Computed values

Q: What does collision-limit rate theory on CCSD(T)//ωB97X-D3(BJ) give for the gas-phase ligand exchange CoCp(CO)2 + AlH3 → CoH(CO)2 + AlH2Cp (remark: not checked against measurements; no saddle was found, and the real rate may be far lower; one step's saddle wasn't found in DFT; needs a change of spin, so may be far slower)?
A: The log10 k (upper bound, k in cm³ molecule⁻¹ s⁻¹, triplet path, high-pressure limit, 100 °C) is -35.7, the log10 k (upper bound, k in cm³ molecule⁻¹ s⁻¹, triplet path, high-pressure limit, 200 °C) is -29.4, the log10 k (upper bound, k in cm³ molecule⁻¹ s⁻¹, triplet path, high-pressure limit, 300 °C) is -25.2 and the log10 k (upper bound, k in cm³ molecule⁻¹ s⁻¹, triplet path, high-pressure limit, 400 °C) is -22.3.

Task: estimate the collision-limit rate theory on ωB97M-V//ωB97X-D3(BJ) result for the gas-phase protolysis MoOCl3 + CH3OH → MoO(CH3O)Cl2 + HCl (remark: this method missed its lab check on rates; no saddle was found, and the real rate may be far lower).
Answer: upper-bound log₁₀[k∞(100 °C)/(cm³ molec⁻¹ s⁻¹)] -10.0, upper-bound log₁₀[k∞(200 °C)/(cm³ molec⁻¹ s⁻¹)] -10.1, upper-bound log₁₀[k∞(300 °C)/(cm³ molec⁻¹ s⁻¹)] -10.2 and upper-bound log₁₀[k∞(400 °C)/(cm³ molec⁻¹ s⁻¹)] -10.2

Q: What does collision-limit rate theory on r²SCAN-D4//ωB97X-D3(BJ) give for the gas-phase ligand-exchange reaction ScCl3 + SiH(CH3)3 → ScHCl2 + SiCl(CH3)3 (remark: not checked against measurements; no saddle was found, and the real rate may be far lower)?
A: The upper-bound log₁₀[k∞(100 °C)/(cm³ molec⁻¹ s⁻¹)] is -24.7, the upper-bound log₁₀[k∞(200 °C)/(cm³ molec⁻¹ s⁻¹)] is -21.3, the upper-bound log₁₀[k∞(300 °C)/(cm³ molec⁻¹ s⁻¹)] is -19.0 and the upper-bound log₁₀[k∞(400 °C)/(cm³ molec⁻¹ s⁻¹)] is -17.4.

Task: estimate the collision theory for hard spheres 5 Å across result for the gas-phase abstraction Si(CH3)3(N(CH3)2) + OH → Si(CH3)3(N(CH2)(CH3)) + H2O (remark: not checked against measurements; no saddle was found, and the real rate may be far lower).
Answer: upper-bound log₁₀[k∞(100 °C)/(cm³ molec⁻¹ s⁻¹)] -9.2, upper-bound log₁₀[k∞(200 °C)/(cm³ molec⁻¹ s⁻¹)] -9.2, upper-bound log₁₀[k∞(300 °C)/(cm³ molec⁻¹ s⁻¹)] -9.1 and upper-bound log₁₀[k∞(400 °C)/(cm³ molec⁻¹ s⁻¹)] -9.1

Q: What does collision theory for hard spheres 5 Å across give for the gas-phase ligand-exchange reaction SnCl4 + AlH(CH3)2 → SnHCl3 + Al(CH3)2Cl (remark: not checked against measurements; no saddle was found, and the real rate may be far lower)?
A: The upper-bound log₁₀[k∞(100 °C)/(cm³ molec⁻¹ s⁻¹)] is -9.5, the upper-bound log₁₀[k∞(200 °C)/(cm³ molec⁻¹ s⁻¹)] is -9.4, the upper-bound log₁₀[k∞(300 °C)/(cm³ molec⁻¹ s⁻¹)] is -9.4 and the upper-bound log₁₀[k∞(400 °C)/(cm³ molec⁻¹ s⁻¹)] is -9.4.

Q: What does collision theory for hard spheres 5 Å across give for the gas-phase insertion pathway from TiF4 + SiH2 to Ti(SiH2F)F3 (remark: not checked against measurements; no saddle was found, and the real rate may be far lower; may be far slower at low pressure)?
A: The upper-bound log₁₀[k∞(100 °C)/(cm³ molec⁻¹ s⁻¹)] is -9.3, the upper-bound log₁₀[k∞(200 °C)/(cm³ molec⁻¹ s⁻¹)] is -9.3, the upper-bound log₁₀[k∞(300 °C)/(cm³ molec⁻¹ s⁻¹)] is -9.3 and the upper-bound log₁₀[k∞(400 °C)/(cm³ molec⁻¹ s⁻¹)] is -9.2.

Q: What does collision-limit rate theory on CCSD(T)//ωB97X-D3(BJ) give for the gas-phase protolysis AlF3 + HN(CH3)2 → Al(N(CH3)2)F2 + HF (remark: the same calculation in ωB97M-V missed its lab check on rates; no saddle was found, and the real rate may be far lower; the pair may be trapped as a complex)?
A: The upper-bound log₁₀[k∞(100 °C)/(cm³ molec⁻¹ s⁻¹)] is -21.4, the upper-bound log₁₀[k∞(200 °C)/(cm³ molec⁻¹ s⁻¹)] is -19.0, the upper-bound log₁₀[k∞(300 °C)/(cm³ molec⁻¹ s⁻¹)] is -17.4 and the upper-bound log₁₀[k∞(400 °C)/(cm³ molec⁻¹ s⁻¹)] is -16.2.

Q: What does collision theory for hard spheres 5 Å across give for the gas-phase F/N(CH3)2 exchange between TiF4 and Al(N(CH3)2)3 yielding Ti(N(CH3)2)F3 and Al(N(CH3)2)2F (remark: not checked against measurements; no saddle was found, and the real rate may be far lower; the pair may be trapped as a complex)?
A: The upper-bound log₁₀[k∞(100 °C)/(cm³ molec⁻¹ s⁻¹)] is -9.6, the upper-bound log₁₀[k∞(200 °C)/(cm³ molec⁻¹ s⁻¹)] is -9.5, the upper-bound log₁₀[k∞(300 °C)/(cm³ molec⁻¹ s⁻¹)] is -9.5 and the upper-bound log₁₀[k∞(400 °C)/(cm³ molec⁻¹ s⁻¹)] is -9.4.

Q: What does collision-limit rate theory on PBE0-D3(BJ)//ωB97X-D3(BJ) give for the gas-phase ligand-exchange reaction CuI + Zn(C2H5)2 → Cu(C2H5) + Zn(C2H5)I (remark: not checked against measurements; no saddle was found, and the real rate may be far lower)?
A: The upper-bound log₁₀[k∞(100 °C)/(cm³ molec⁻¹ s⁻¹)] is -9.8, the upper-bound log₁₀[k∞(200 °C)/(cm³ molec⁻¹ s⁻¹)] is -9.7, the upper-bound log₁₀[k∞(300 °C)/(cm³ molec⁻¹ s⁻¹)] is -9.7 and the upper-bound log₁₀[k∞(400 °C)/(cm³ molec⁻¹ s⁻¹)] is -9.6.

Q: What does collision-limit rate theory on CCSD(T)//ωB97X-D3(BJ) give for the gas-phase ligand exchange YCl3 + AlH3 → YHCl2 + AlH2Cl (remark: not checked against measurements; no saddle was found, and the real rate may be far lower; the pair may be trapped as a complex)?
A: The upper-bound log₁₀[k∞(100 °C)/(cm³ molec⁻¹ s⁻¹)] is -17.8, the upper-bound log₁₀[k∞(200 °C)/(cm³ molec⁻¹ s⁻¹)] is -15.7, the upper-bound log₁₀[k∞(300 °C)/(cm³ molec⁻¹ s⁻¹)] is -14.2 and the upper-bound log₁₀[k∞(400 °C)/(cm³ molec⁻¹ s⁻¹)] is -13.2.

Task: estimate the collision-limit rate theory on PBE0-D3(BJ)//ωB97X-D3(BJ) result for the gas-phase protolysis Pt(acac)2 + CH3OH → Pt(CH3O)(acac) + Hacac (Hacac: acetylacetone (enol), acac: acetylacetonate) (remark: the same calculation in ωB97M-V missed its lab check on rates; no saddle was found, and the real rate may be far lower).
Answer: upper-bound log₁₀[k∞(100 °C)/(cm³ molec⁻¹ s⁻¹)] -34.1, upper-bound log₁₀[k∞(200 °C)/(cm³ molec⁻¹ s⁻¹)] -28.2, upper-bound log₁₀[k∞(300 °C)/(cm³ molec⁻¹ s⁻¹)] -24.4 and upper-bound log₁₀[k∞(400 °C)/(cm³ molec⁻¹ s⁻¹)] -21.7

Task: estimate the collision-limit rate theory on r²SCAN-D4//ωB97X-D3(BJ) result for the gas-phase ligand-exchange reaction CuI + Al(CH3)3 → Cu(CH3) + Al(CH3)2I (remark: not checked against measurements; no saddle was found, and the real rate may be far lower; the pair may be trapped as a complex).
Answer: upper-bound log₁₀[k∞(100 °C)/(cm³ molec⁻¹ s⁻¹)] -10.6, upper-bound log₁₀[k∞(200 °C)/(cm³ molec⁻¹ s⁻¹)] -10.3, upper-bound log₁₀[k∞(300 °C)/(cm³ molec⁻¹ s⁻¹)] -10.1 and upper-bound log₁₀[k∞(400 °C)/(cm³ molec⁻¹ s⁻¹)] -10.0

Q: What does collision theory for hard spheres 5 Å across give for the gas-phase ligand-exchange reaction Nb(CH3O)5 + BH3 → NbH(CH3O)4 + BH2OCH3 (remark: not checked against measurements; no saddle was found, and the real rate may be far lower)?
A: The upper-bound log₁₀[k∞(100 °C)/(cm³ molec⁻¹ s⁻¹)] is -9.2, the upper-bound log₁₀[k∞(200 °C)/(cm³ molec⁻¹ s⁻¹)] is -9.2, the upper-bound log₁₀[k∞(300 °C)/(cm³ molec⁻¹ s⁻¹)] is -9.1 and the upper-bound log₁₀[k∞(400 °C)/(cm³ molec⁻¹ s⁻¹)] is -9.1.

Q: What does collision theory for hard spheres 5 Å across give for the gas-phase oxidative addition (OA) step [Ir(acac)(CO)] + SiH2Cl2 → [IrH(SiHCl2)(acac)(CO)] (acac: acetylacetonate) (remark: not checked against measurements; no saddle was found, and the real rate may be far lower; may be far slower at low pressure)?
A: The upper-bound log₁₀[k∞(100 °C)/(cm³ molec⁻¹ s⁻¹)] is -9.6, the upper-bound log₁₀[k∞(200 °C)/(cm³ molec⁻¹ s⁻¹)] is -9.5, the upper-bound log₁₀[k∞(300 °C)/(cm³ molec⁻¹ s⁻¹)] is -9.5 and the upper-bound log₁₀[k∞(400 °C)/(cm³ molec⁻¹ s⁻¹)] is -9.5.

Q: What does collision-limit rate theory on PBE0-D3(BJ)//ωB97X-D3(BJ) give for the gas-phase ligand exchange Zn(CH3)2 + AlH3 → ZnH(CH3) + AlH2(CH3) (remark: not checked against measurements; no saddle was found, and the real rate may be far lower)?
A: The upper-bound log₁₀[k∞(100 °C)/(cm³ molec⁻¹ s⁻¹)] is -9.3, the upper-bound log₁₀[k∞(200 °C)/(cm³ molec⁻¹ s⁻¹)] is -9.3, the upper-bound log₁₀[k∞(300 °C)/(cm³ molec⁻¹ s⁻¹)] is -9.2 and the upper-bound log₁₀[k∞(400 °C)/(cm³ molec⁻¹ s⁻¹)] is -9.2.

Task: estimate the collision-limit rate theory on PBE0-D3(BJ)//ωB97X-D3(BJ) result for the silylation channel of the gas-phase ScBr3 + SiH4 reaction leading to Sc(SiH3)Br2 + HBr (remark: not checked against measurements; no saddle was found, and the real rate may be far lower).
Answer: upper-bound log₁₀[k∞(100 °C)/(cm³ molec⁻¹ s⁻¹)] -38.1, upper-bound log₁₀[k∞(200 °C)/(cm³ molec⁻¹ s⁻¹)] -31.7, upper-bound log₁₀[k∞(300 °C)/(cm³ molec⁻¹ s⁻¹)] -27.5 and upper-bound log₁₀[k∞(400 °C)/(cm³ molec⁻¹ s⁻¹)] -24.6

Task: estimate the collision-limit rate theory on ωB97M-V//ωB97X-D3(BJ) result for the gas-phase oxidative addition CoCp(CO) + HI → CoHCpI(CO) (remark: this method missed its lab check on rates; no saddle was found, and the real rate may be far lower; needs a change of spin, so may be far slower; may be far slower at low pressure).
Answer: base-10 logarithm of an upper bound to the singlet-path bimolecular rate constant in cm³ molecule⁻¹ s⁻¹ at 100 °C in the high-pressure limit -9.6, base-10 logarithm of an upper bound to the singlet-path bimolecular rate constant in cm³ molecule⁻¹ s⁻¹ at 200 °C in the high-pressure limit -9.5, base-10 logarithm of an upper bound to the singlet-path bimolecular rate constant in cm³ molecule⁻¹ s⁻¹ at 300 °C in the high-pressure limit -9.5 and base-10 logarithm of an upper bound to the singlet-path bimolecular rate constant in cm³ molecule⁻¹ s⁻¹ at 400 °C in the high-pressure limit -9.5

Q: What does collision theory for hard spheres 5 Å across give for the gas-phase ligand-exchange reaction GaF3 + SiH3N(CH3)2 → Ga(N(CH3)2)F2 + SiH3F (remark: not checked against measurements; no saddle was found, and the real rate may be far lower)?
A: The upper-bound log₁₀[k∞(100 °C)/(cm³ molec⁻¹ s⁻¹)] is -9.5, the upper-bound log₁₀[k∞(200 °C)/(cm³ molec⁻¹ s⁻¹)] is -9.4, the upper-bound log₁₀[k∞(300 °C)/(cm³ molec⁻¹ s⁻¹)] is -9.4 and the upper-bound log₁₀[k∞(400 °C)/(cm³ molec⁻¹ s⁻¹)] is -9.4.

Q: What does collision-limit rate theory on CCSD(T)//ωB97X-D3(BJ) give for the gas-phase ligand-exchange reaction ZrCl4 + AlH3 → ZrHCl3 + AlH2Cl (remark: not checked against measurements; no saddle was found, and the real rate may be far lower)?
A: The upper-bound log₁₀[k∞(100 °C)/(cm³ molec⁻¹ s⁻¹)] is -13.3, the upper-bound log₁₀[k∞(200 °C)/(cm³ molec⁻¹ s⁻¹)] is -12.1, the upper-bound log₁₀[k∞(300 °C)/(cm³ molec⁻¹ s⁻¹)] is -11.3 and the upper-bound log₁₀[k∞(400 °C)/(cm³ molec⁻¹ s⁻¹)] is -10.8.

Task: estimate the collision theory for hard spheres 5 Å across result for the gas-phase ligand exchange Sn(N(CH3)2)4 + AlH3 → SnH(N(CH3)2)3 + AlH2(N(CH3)2) (remark: not checked against measurements; no saddle was found, and the real rate may be far lower; the pair may be trapped as a complex).
Answer: upper-bound log₁₀[k∞(100 °C)/(cm³ molec⁻¹ s⁻¹)] -9.4, upper-bound log₁₀[k∞(200 °C)/(cm³ molec⁻¹ s⁻¹)] -9.3, upper-bound log₁₀[k∞(300 °C)/(cm³ molec⁻¹ s⁻¹)] -9.3 and upper-bound log₁₀[k∞(400 °C)/(cm³ molec⁻¹ s⁻¹)] -9.2

Task: estimate the collision-limit rate theory on PW6B95-D3(BJ)//ωB97X-D3(BJ) result for the gas-phase ligand-exchange reaction Ta(CH3)3Cl2 + Al(CH3)3 → Ta(CH3)4Cl + Al(CH3)2Cl (remark: not checked against measurements; no saddle was found, and the real rate may be far lower).
Answer: upper-bound log₁₀[k∞(100 °C)/(cm³ molec⁻¹ s⁻¹)] -12.2, upper-bound log₁₀[k∞(200 °C)/(cm³ molec⁻¹ s⁻¹)] -11.3, upper-bound log₁₀[k∞(300 °C)/(cm³ molec⁻¹ s⁻¹)] -10.7 and upper-bound log₁₀[k∞(400 °C)/(cm³ molec⁻¹ s⁻¹)] -10.3

Q: What does collision-limit rate theory on ωB97M-V//ωB97X-D3(BJ) give for the gas-phase protolysis Al(CH3)2Cl + (CH3)2NNH2 → Al(CH3N(CH3)NH)(CH3)2 + HCl (remark: this method missed its lab check on rates; no saddle was found, and the real rate may be far lower; the pair may be trapped as a complex)?
A: The upper-bound log₁₀[k∞(100 °C)/(cm³ molec⁻¹ s⁻¹)] is -20.3, the upper-bound log₁₀[k∞(200 °C)/(cm³ molec⁻¹ s⁻¹)] is -18.3, the upper-bound log₁₀[k∞(300 °C)/(cm³ molec⁻¹ s⁻¹)] is -17.0 and the upper-bound log₁₀[k∞(400 °C)/(cm³ molec⁻¹ s⁻¹)] is -16.0.

Task: estimate the collision-limit rate theory on CCSD(T)//ωB97X-D3(BJ) result for the gas-phase ligand-exchange reaction Ti(CH3)Cl3 + Al(CH3)3 → Ti(CH3)2Cl2 + Al(CH3)2Cl (remark: not checked against measurements; no saddle was found, and the real rate may be far lower; a second search found a slower path, over a saddle).
Answer: upper-bound log₁₀[k∞(100 °C)/(cm³ molec⁻¹ s⁻¹)] -9.7, upper-bound log₁₀[k∞(200 °C)/(cm³ molec⁻¹ s⁻¹)] -9.6, upper-bound log₁₀[k∞(300 °C)/(cm³ molec⁻¹ s⁻¹)] -9.5 and upper-bound log₁₀[k∞(400 °C)/(cm³ molec⁻¹ s⁻¹)] -9.5

Task: estimate the collision-limit rate theory on ωB97M-V//ωB97X-D3(BJ) result for the silylation channel of the gas-phase ScBr3 + SiH2Cl2 reaction leading to Sc(SiHCl2)Br2 + HBr (remark: not checked against measurements; no saddle was found, and the real rate may be far lower).
Answer: upper-bound log₁₀[k∞(100 °C)/(cm³ molec⁻¹ s⁻¹)] -30.9, upper-bound log₁₀[k∞(200 °C)/(cm³ molec⁻¹ s⁻¹)] -26.4, upper-bound log₁₀[k∞(300 °C)/(cm³ molec⁻¹ s⁻¹)] -23.5 and upper-bound log₁₀[k∞(400 °C)/(cm³ molec⁻¹ s⁻¹)] -21.4